According to OFR2, AlInS$_2$ (space group Pnma) (remark: doubtful: it includes the strain energy of another functional's geometry) has a structural energy difference relative to the I4/mcm form of 121.7 meV per atom.